DFT results

Cu2Co7Ni (space group P3m1), under 20 GPa pressure by r²SCAN => net magnetic moment μ 1.24 Bohr magnetons per atom